Simulation summary

Q: What does CCSD(T)//ωB97X-D3(BJ) give for electron attachment to an isolated C₂H₅ molecule with dissociation into neutral CH₃ and the CH₂⁻ anion (parent molecule: ethyl radical) (remark: not checked against measurements)?
A: The thermochemical threshold energy at 0 K is 3.56 eV.

Task: estimate the r²SCAN on r²SCAN+rVV10 geometries result for the reaction Si-N + H2O → Si-OH + H-N of one molecule with one Si-N bond in amorphous Si4O5N2 (at one 1.75 Å bond picked for a low transition state, with the attacked Si bonded to 2 O and 2 N, and the leaving N to 3 Si at angles of 115° and 129° to the bond) (remark: barely checked against measurements; a learned potential made the glass; probably about 0.2 eV too low, to judge by coupled cluster on molecules; the attacked bond doesn't fully break).
Answer: transition-state energy (relative to the free gas and the empty glass) 0.17 eV and activation barrier (from the molecule's lowest state beside the bond) 0.60 eV

Q: What does HSE06 hybrid DFT give for Mo incorporated on the Si sublattice in 4H-SiC (at the k site of Si, total magnetic moment 1 μ_B for q = +1 and 2 μ_B for q = 0)?
A: The mass-weighted displacement ΔQ between the charge states (+1/0) is 0.63 amu^½ Å and the largest displacement of an atom between the charge states (+1/0) is 0.06 Å.

Q: What does DFT (PBEsol) give for anatase TiO2 with 1 Er for Ti and 1 F for O in 8 formula units (lowest arrangement found, stress-free, space group Cm, the ideal anatase cell's axes a ≤ b) (remark: the same calculation in PBEsol on the r2SCAN+rVV10 structure missed its lab check)?
A: The optical permittivity along a is 5.77, the optical permittivity along b is 6.24 and the optical permittivity along c is 5.66.

Task: estimate the rev-vdW-DF2//r²SCAN+rVV10 result for the etch step (*O)Si(CH3)3 + FNO(g) → (*O)SiF(CH3)2 + CH3(NO)(g) (FNO replacing CH3) on trimethylsilylated α-cristobalite SiO₂(101) with 2.4 OSiMe3 and 2.4 OH per nm² (A = 1.63 nm² per surface cell) (remark: r2SCAN+rVV10 missed its lab check on barriers; a lower path may exist).
Answer: activation barrier (from the adsorbed state) 1.20 eV, transition-state energy (relative to the separated reactants) 1.10 eV and overall barrier (largest rise from any state to a later one, desorption included) 1.20 eV

Q: What does HSE06 on r²SCAN geometries give for an O atom (bonded to 1 In and 3 Zn; 3.91 Å from the defect) at an O vacancy (charge +2; the missing O was bonded to 1 In and 3 Zn; nearest metals Zn at 1.9 Å, Zn at 2.1 Å, In at 2.2 Å, Zn at 2.5 Å and Zn at 3.6 Å) in amorphous In-Ga-Zn oxide (In:Ga:Zn = 1:1:4) (remark: such values missed their lab check; a learned potential made the glass)?
A: The quadrupole coupling C_Q of ¹⁷O is -3.94 MHz.

Task: estimate the r²SCAN on PBEsol geometries result for Ru₃₀Al₄₅O₂₅ with an amorphous structure (structure obtained by quenching the liquid) (remark: its elements have begun to separate, so it may depend on the cell's size; a learned potential made the glass).
Answer: density of states at the Fermi level 0.39 states/(eV atom)

Task: estimate the r²SCAN with HSE06 band edges result for interstitial Cr in zinc-blende GaP [F-43m] (in the growth that favours it most, with chemical potentials relative to the elements of -0.14 eV for Cr) (remark: a lower state may be missing; the defect may not keep this charge in a larger cell; an unsure finite-size correction; not checked against measurements).
Answer: formation energy with Fermi level at valence band top (charge +3) 1.71 eV

Task: estimate the r2SCAN meta-GGA result for a P interstitial in Si2 Ti1 [Fddd] (a shortest, b intermediate, c longest) (remark: not checked against measurements; a host atom left its site as it relaxed).
Answer: formation energy relative to that of P's most stable site (extreme Ti-rich limit, where a native defect costs no energy) 3.32 eV, formation energy relative to that of P's most stable site (extreme Si-rich limit, where a native defect costs no energy) 1.49 eV and formation energy relative to that of P's most stable site (chemical potentials midway between their two extremes) 2.41 eV

Q: What does r2SCAN meta-GGA give for the vacancy-As pair (V_N–As_N) in wurtzite GaN [P6₃mc] (charge +1, atom: As with 4 Ga at 2.26 to 2.29 Å, part of the defect)?
A: The Bader charge of As (ground state) is -0.92 e.

Task: estimate the r²SCAN with HSE06 band edges result for a N interstitial in o-HfO₂ [Pca2₁] (remark: a lower state may be missing; the host's gap may be too narrow).
Answer: transition level above valence band (+1/0) 2.01 eV, transition level below conduction band (+1/0) 4.07 eV, transition level above valence band (0/-1) 2.65 eV, transition level below conduction band (0/-1) 3.43 eV, transition level above valence band (-1/-3) 3.38 eV and transition level below conduction band (-1/-3) 2.70 eV

Q: What does ωB97X-D3(BJ) give for gaseous Fe(CO)3(NCMe)⁺ (quartet, cation of: (acetonitrile)tricarbonyliron) (remark: a ground state's spin is unsure)?
A: The Hirshfeld charge on the Fe atom is 0.18 e, the Hirshfeld charge on each carbonyl ligand is 0.17 e, the Hirshfeld charge on the acetonitrile ligand is 0.31 e, the Hirshfeld spin population on the Fe atom is 2.77, the Hirshfeld spin population on each carbonyl ligand is 0.05 and the Hirshfeld spin population on the acetonitrile ligand is 0.07.